ZnIn2SnSb4 in I-42m, (100) surface, 6.4 Å film by DFT-LDA (remark: doubtful: it includes the strain energy of another functional's geometry) -> specific surface energy 0.76 J m⁻²
Ag2CuSnTe4 in I-42m, (100) surface, 15.3 Å film by GGA-PBEsol -> specific surface energy 0.48 J m⁻²
InAl3P2As2 in R3m, (11-20) surface, 10.0 Å film by HSE12+SOC (remark: doubtful: it includes the strain energy of another functional's geometry) -> specific surface energy 0.81 J m⁻²
(1 0 0) rubidium hydrogen sulfide surface in Cmcm, slab thickness = 7.3 Å by r2SCAN meta-GGA -> specific surface energy 0.20 J m⁻²
ZrNb2WN4 in P3m1, (11-20) surface, 7.4 Å film by HSE06 hybrid DFT (remark: doubtful: it includes the strain energy of another functional's geometry) -> specific surface energy 2.33 J m⁻²
(1 0 0) Ti5In surface in Cmmm, slab thickness = 8.2 Å by HSE12s (remark: doubtful: it includes the strain energy of another functional's geometry) -> specific surface energy 1.90 J m⁻²
(1 1 0) Sc2FeIn surface in P4/mmm, slab thickness = 6.7 Å by PBEsol+SOC (remark: doubtful: it includes the strain energy of another functional's geometry) -> specific surface energy 1.66 J m⁻²
PdNi3 in R-3m, (10-10) surface, 5.2 Å film by HSE06 hybrid DFT (remark: doubtful: it includes the strain energy of another functional's geometry) -> specific surface energy 1.61 J m⁻²
(1 0 0) NiHfAs2 surface in P4/nmm, slab thickness = 9.5 Å by DFT-LDA -> specific surface energy 1.56 J m⁻²
(1 1 0) strontium hexafluorogermanate surface in Fm-3m, slab thickness = 14.9 Å by r2SCAN meta-GGA -> specific surface energy 0.58 J m⁻²
(1 0 0) AlSiP3 surface in Pnma, slab thickness = 8.8 Å by MS0 (remark: doubtful: it includes the strain energy of another functional's geometry) -> specific surface energy 0.79 J m⁻²
(1 1 0) Rb2TeO2F4 surface in C2/m, slab thickness = 5.2 Å by SevenNet-l3i5 (machine-learned potential) -> specific surface energy 0.17 J m⁻²
Fr2RbLuF6 in Fm-3m, (110) surface, 6.8 Å film by r2SCAN+D3(BJ)-ATM -> specific surface energy 0.33 J m⁻²
Pb3Sn2SeTe4 in I4/mmm, (110) surface, 12.6 Å film by optB88-vdW -> specific surface energy 0.28 J m⁻²
(1 0 0) HfMoGe surface in Pnma, slab thickness = 13.9 Å by HSE06 hybrid DFT (remark: doubtful: it includes the strain energy of another functional's geometry) -> specific surface energy 2.95 J m⁻²
(0 0 1) PdNi4Cu4 surface in I4/mmm, slab thickness = 5.3 Å by r2SCAN meta-GGA -> specific surface energy 2.05 J m⁻²
(1 0 0) Pt2AgZn2 surface in P4/mbm, slab thickness = 7.3 Å by r2SCAN meta-GGA -> specific surface energy 1.64 J m⁻²
(11-20) Ir3Co surface in R-3m, slab thickness = 5.4 Å by HSE06 hybrid DFT (remark: doubtful: it includes the strain energy of another functional's geometry) -> specific surface energy 3.05 J m⁻²
(11-20) Hf2CSe surface in R3m, slab thickness = 5.1 Å by GGA-PBEsol -> specific surface energy 2.30 J m⁻²
(3 1 1) cubic calcium fluoride surface, slab thickness = 8.2 Å by DFT-LDA (remark: doubtful: it includes the strain energy of another functional's geometry) -> specific surface energy 1.24 J m⁻²; vs expt.: CaF2 (fluorite, Fm-3m): surface energy 0.45 J/m² (controlled cleavage)
Hg2Zn2S3Te in P3m1, (11-20) surface, 4.0 Å film by HISS (remark: doubtful: it includes the strain energy of another functional's geometry) -> specific surface energy 0.10 J m⁻²
(11-20) CaScB4 surface in P6/mmm, slab thickness = 7.9 Å by DFT-LDA (remark: doubtful: it includes the strain energy of another functional's geometry) -> specific surface energy 2.39 J m⁻²
(0 1 0) Ga2AlNAs2 surface in Cm, slab thickness = 5.6 Å by HSE06 hybrid DFT (remark: doubtful: it includes the strain energy of another functional's geometry) -> specific surface energy 0.72 J m⁻²
(10-10) PdPtSb2 surface in P-3m1, slab thickness = 7.1 Å by DFT-LDA (remark: doubtful: it includes the strain energy of another functional's geometry) -> specific surface energy 0.92 J m⁻²